| Crystal | Symmetry | System | Method | Remark | Ionization potential [eV] |
|---|---|---|---|---|---|
| Cd1 Mg1 Te5 Zn3 | - | (010) film, thickness ≈ 9 Å, indices referred to the ordered cell | DFT-r2SCAN | - | 5.59 |
| LaHS2 | P21/m | (110) surface, 10.1 Å film | BLYP | - | 4.01 |
| Hg2SeTe | Pmn21 | (110) surface, 4.0 Å film | optB88-vdW | - | 5.24 |
| Br6 Hg3 Se2 Zr1 | P2₁/c, #14 | (001) slab, film thickness 6.8 Å | DFT-HSE06 | - | 6.11 |
| Al1 In1 N4 Sc2 | P4/mmm, #123 | (110) slab, film thickness 8.9 Å | r2SCAN+D3(BJ)-ATM | - | 3.96 |
| Mo1 S3 Se1 W1 | Pmc2₁, #26 | sheet, 3 layers thick | DFT (LDA) | doubtful | 5.89 |
| Ca1 Ga2 N4 Si1 | I4̄2m, #121 | (100) slab, film thickness 7.4 Å | DFT-HSE06 | - | 5.96 |
| Hf2TiSiC4 | P3m1 | (11-20) surface, 5.1 Å film | HISS | - | 3.27 |
| H2 I1 La1 | R3̄m, #166 | sheet, 2 layers thick | r2SCAN+rVV10 | - | 6.33 |
| In1 Li1 Mg1 O3 | Imm2, #44 | (010) slab, film thickness 6.4 Å | DFT-HSE06 | - | 6.21 |
| Cs2KInCl6 | Fm-3m | (110) surface, 11.5 Å film | HSEsol+SOC | - | 7.58 |
| Cd3 S2 Se1 | Cc, #9 | (010) slab, film thickness 7.3 Å | BLYP+D3 | - | 5.57 |
| CaTaNO2 | I4/mcm | (100) surface, 8.1 Å film | DFT-PBEsol | - | 5.03 |
| RbBa2TaO5 | Immm | (100) surface, 8.1 Å film | DFT-HSE06 | - | 4.27 |
| Cd1 Mg2 S2 Se1 | Cmc2₁, #36 | (100) slab, film thickness 6.2 Å | DFT-HSE06 | - | 6.70 |
| Ge1 Hf1 O3 | R3m, #160 | (112̄0) slab, film thickness 5.8 Å | EV93 | - | 5.74 |